Computed values

Within GGA-PBEsol, CaIn8Ir2Sr (Pmm2, no. 25) is found to have an average volume per atom of 23.2 Å3/atom. HfPt2Se5Te (Cm) was studied in r²SCANh, where its computed smallest direct gap equals 1.184 eV.